{"formula": "PbV6O11", "sg": "#12", "xc": "r²SCAN+U", "nearest neighbours (V–O) [Å]": 1.85, "nearest neighbours (Pb–O) [Å]": 2.66}
{"formula": "MgScSe2", "sg": "#166", "xc": "DFT (r2SCAN)", "nearest neighbours (Mg–Se) [Å]": 2.71, "nearest neighbours (Sc–Se) [Å]": 2.76}
{"formula": "C4H10CdCl4F6N2", "sg": "#15", "xc": "r²SCAN+rVV10", "nearest neighbours (N–H) [Å]": 1.04, "nearest neighbours (H–C) [Å]": 1.09, "nearest neighbours (C–F) [Å]": 1.34, "nearest neighbours (H–Cl) [Å]": 2.11, "nearest neighbours (Cd–Cl) [Å]": 2.57}
{"formula": "Na3Sc2AlO6", "sg": "#12", "xc": "DFT (r2SCAN)", "nearest neighbours (Al–O) [Å]": 1.97, "nearest neighbours (Sc–O) [Å]": 2.11, "nearest neighbours (Na–O) [Å]": 2.35}
{"formula": "K2PbCl4F2", "sg": "#12", "xc": "r²SCAN+rVV10", "nearest neighbours (Pb–F) [Å]": 2.10, "nearest neighbours (Pb–Cl) [Å]": 2.51, "nearest neighbours (K–F) [Å]": 2.63}
{"formula": "Zr4AuInC2", "sg": "#187", "xc": "DFT (r2SCAN)", "nearest neighbours (Zr–C) [Å]": 2.30, "nearest neighbours (Zr–Au) [Å]": 2.97, "nearest neighbours (Zr–In) [Å]": 3.17}
{"formula": "Y5SbAs4", "sg": "#87", "xc": "r²SCAN+rVV10", "nearest neighbours (Y–As) [Å]": 2.87, "nearest neighbours (Y–Sb) [Å]": 2.95}
{"formula": "Nb4MoRh", "sg": "#10", "xc": "DFT (r2SCAN)", "nearest neighbours (Nb–Mo) [Å]": 2.74, "nearest neighbours (Nb–Nb) [Å]": 2.78, "nearest neighbours (Nb–Rh) [Å]": 2.78}
{"formula": "PtAu", "sg": "#166", "xc": "DFT (r2SCAN)", "nearest neighbours (Pt–Pt) [Å]": 2.80, "nearest neighbours (Au–Au) [Å]": 2.83}
{"formula": "CaSc3Se4", "sg": "Cmmm", "xc": "DFT (r2SCAN)", "nearest neighbours (Sc–Se) [Å]": 2.72, "nearest neighbours (Ca–Se) [Å]": 2.84}
{"formula": "C21H24O11", "sg": "P1", "xc": "r²SCAN+rVV10", "nearest neighbours (C–H) [Å]": 1.08, "nearest neighbours (C–O) [Å]": 1.21, "nearest neighbours (C–C) [Å]": 1.38}
{"formula": "YbCoIn5", "sg": "#123", "xc": "DFT (r2SCAN)", "nearest neighbours (Co–In) [Å]": 2.70, "nearest neighbours (In–In) [Å]": 2.90, "nearest neighbours (Yb–In) [Å]": 3.21}